First-principles data

AuCuSn2 (P-3m1), -2.4% uniaxial strain along [0001] by DFT-PBEsol → lowest optical phonon frequency at Γ (imaginary shown as negative) 80.31 cm^-1
Cs4AlVP4 (I222) by SevenNet-0 (machine-learned potential) → average volume per atom 34.8 A^3/atom
Ge2NCl (Pmn21) by DFT (LDA) → CBM effective mass 0.23 mₑ
tetragonal TaHf2LaO8 (I-4, tetragonal) by MACE-MPA-0 (machine-learned potential) (remark: without LO-TO splitting) → highest-frequency Γ mode without LO–TO splitting 784 cm^-1